DFT results

We ran DFT-PBEsol on Bi substituting for Si in Ti5Ge2Si (Fmmm) (1 in 4) and found that its density of states within about 0.4 eV of the Fermi energy is 1.038 states/eV per atom.

When Ta substituting for Nb in NbMoAl6 (C2/m) (1 in 4) is calculated with DFT-r2SCAN, the density of states within about 0.4 eV of the Fermi energy is 0.225 states/eV per atom, the spin polarization near the Fermi level is 16.73 %, the cell spin magnetic moment is 2.493 Bohr magnetons and the maximum atom-resolved spin moment is 0.530 Bohr magnetons.

When Ti2TaSn (P4/mmm) is calculated with DFT-r2SCAN, the density of states within about 0.4 eV of the Fermi energy is 0.758 states/eV per atom.

When Rh2 Sn1 Y1 (P6_3/mmc) is calculated with DFT-PBEsol, the density of states within about 0.4 eV of the Fermi energy is 0.753 states/eV per atom.

We ran WC on Cu5 Ni7 (Pmm2) and found that its density of states within about 0.4 eV of the Fermi energy is 1.190 states/eV per atom, its spin polarization near the Fermi level is -43.15 % and its maximum atom-resolved spin moment is 0.489 Bohr magnetons.

When a neutral Ge-on-Rh antisite defect (site 2 of 3) in Ge3 Mg1 Rh4 Sr2 (P-4m2) (30-atom host supercell) is calculated with DFT-PBEsol, the density of states within about 0.4 eV of the Fermi energy is 0.465 states/eV per atom.

We ran MS-PBEl on C3 Hf4 Mo1 N2 (R-3m) and found that its density of states within about 0.4 eV of the Fermi energy is 0.242 states/eV per atom.

We ran optB88-vdW on a N dopant on a S site (next to 1 Mo and 2 Nb) in Mo2 Nb1 Re1 S8 (Pmm2) (sublattice concentration 1/16) and found that its density of states within about 0.4 eV of the Fermi energy is 0.399 states/eV per atom.

We ran DFT-HSE06 on Mg1 Pt1 Rh2 (P4/mmm) and found that its density of states within about 0.4 eV of the Fermi energy is 0.489 states/eV per atom.

We ran DFT-r2SCAN on a Li dopant on a Nb site in A15 Nb3Ge (sublattice concentration 1/24) and found that its density of states within about 0.4 eV of the Fermi energy is 0.883 states/eV per atom.

We ran DFT-PBEsol on an atomically thin sheet of Nb3 Se8 W1 and found that its density of states within about 0.4 eV of the Fermi energy is 0.557 states/eV per atom.

We ran HSEsol on neutral Li in an interstitial position in ordered Mg0.5Hg0.5SnTe2 (P2/m) (32-atom host supercell) and found that its density of states within about 0.4 eV of the Fermi energy is 0.219 states/eV per atom.

When an In dopant on a Sn site in Ca1 Ir1 Sn1 (P31m) (sublattice concentration 1/9) is calculated with TM, the density of states within about 0.4 eV of the Fermi energy is 0.500 states/eV per atom.

We ran DFT-r2SCAN on a neutral Ru vacancy in Ti5Ru4Cu (P4/m) (30-atom cell) and found that its density of states within about 0.4 eV of the Fermi energy is 0.633 states/eV per atom.

We ran DFT-PBEsol on Au2 Ni6 Pb11 Sn1 (Pm) and found that its density of states within about 0.4 eV of the Fermi energy is 0.490 states/eV per atom and its mixing energy relative to Ni3AuSn6 and Ni3AuPb6 in the R-3m structure is 1.421 meV/atom.

We ran DFT-HSE06 on C7 Ge1 Si7 Sn1 (R3m) and found that its density of states within about 0.4 eV of the Fermi energy is 0.078 states/eV per atom.

When ordered PdNiAs0.5P0.5 (P4mm) is calculated with DFT-PBEsol, the density of states within about 0.4 eV of the Fermi energy is 0.630 states/eV per atom, the shear modulus (VRH average) is 15.84 GPa, the VRH-averaged elastic modulus E is 46.15 GPa, the single-crystal elastic constant C11 is 195.4 GPa, the single-crystal elastic constant C12 is 165.3 GPa and the single-crystal elastic constant C13 is 158.9 GPa.

We ran DFT-r2SCAN on ordered Ba0.5Ca0.5ZnSn (C2/m) (remark: doubtful: it relaxed to a cell whose proportions differ from the given one's by over 8%) and found that its density of states within about 0.4 eV of the Fermi energy is 0.214 states/eV per atom.

When a Cu dopant on an Al site in FeSi-type PtAl (sublattice concentration 1/16) is calculated with DFT-PBEsol, the density of states within about 0.4 eV of the Fermi energy is 0.312 states/eV per atom.

When a neutral Zn-on-Si antisite defect in Al1 Ca1 Si1 Zn2 (I-4m2) (25-atom host supercell) is calculated with DFT-PBEsol, the density of states within about 0.4 eV of the Fermi energy is 0.264 states/eV per atom.

We ran DFT-r2SCAN on neutral N in an interstitial position in O1 Ti5 (C2/c) (36-atom host supercell) and found that its density of states within about 0.4 eV of the Fermi energy is 0.723 states/eV per atom.

We ran AM05 on C15 N1 Nb4 Ti16 (Cm) and found that its density of states within about 0.4 eV of the Fermi energy is 0.387 states/eV per atom.

When a neutral vacant Co site in Co2 Ge1 N1 Sr1 (Cmcm) (30-atom host supercell) is calculated with WC, the density of states within about 0.4 eV of the Fermi energy is 0.636 states/eV per atom, the spin polarization near the Fermi level is 1.54 %, the cell spin magnetic moment is 1.214 Bohr magnetons and the maximum atom-resolved spin moment is 0.833 Bohr magnetons.

We ran SOGGA on Ca1 Cu4 P2 (P4_2/mnm) and found that its density of states within about 0.4 eV of the Fermi energy is 0.214 states/eV per atom.

We ran DFT-PBEsol on a Cu dopant on a Mg site in Al2 Hf1 Mg1 (P4/mmm) (sublattice concentration 1/8) and found that its density of states within about 0.4 eV of the Fermi energy is 0.320 states/eV per atom.

We ran DFT-PBEsol on Ag2 Ba4 Mg1 (P6_3/mmc) and found that its density of states within about 0.4 eV of the Fermi energy is 0.942 states/eV per atom.

We ran DFT-HSE06 on Au3 Bi2 In1 (Cmcm) and found that its density of states within about 0.4 eV of the Fermi energy is 0.315 states/eV per atom.

When a P dopant on a Ge site (site 1 of 2) in C1 Ge3 Si4 (P-4m2) (sublattice concentration 1/12) is calculated with AM05, the density of states within about 0.4 eV of the Fermi energy is 0.145 states/eV per atom.

When a Li dopant on a Pd site (5-fold site) in Ca2 Ge4 Pd3 Rh1 (P-4m2) (Li doping level: 16.7%) is calculated with DFT (LDA), the density of states within about 0.4 eV of the Fermi energy is 0.428 states/eV per atom.

When a neutral vacant S site (site 2 of 3) in Ba2 S4 V1 (P2_1/m) (28-atom host supercell) is calculated with DFT-HSE06, the density of states within about 0.4 eV of the Fermi energy is 0.025 states/eV per atom, the spin polarization near the Fermi level is 99.79 %, the cell spin magnetic moment is 6 Bohr magnetons and the maximum atom-resolved spin moment is 1.649 Bohr magnetons.

We ran r2SCAN+SOC on Li1 Pd3 Sr3 (Cmcm) and found that its density of states within about 0.4 eV of the Fermi energy is 0.404 states/eV per atom.

We ran vdW-DF-cx on Mn1 P4 Ru1 (P2/m) and found that its density of states within about 0.4 eV of the Fermi energy is 0.393 states/eV per atom, its spin polarization near the Fermi level is -55.16 % and its maximum atom-resolved spin moment is 1.032 Bohr magnetons.